Calculated properties

crystal, space group, system, functional, calculated electronic band gap [eV]
TiTa5Ge3, R3, +0.8% biaxial strain in the (0001) plane, HSE06, 0.00